{"formula": "A-type La2O3", "case": "Sb_La, charge -1, spin 1/2, about Cs symmetry, nucleus: La with 7 O at 2.36 to 2.79 Å, 3.48 Å from the atom with the most spin, mean of 2 alike", "xc": "HSE06", "remark": "this charge is never the stable one; the isotropic part lacks core polarization", "isotropic ¹³⁹La hyperfine coupling a [MHz]": 5.79, "axial ¹³⁹La hyperfine coupling b (A∥ = a + 2b) [MHz]": 4.14}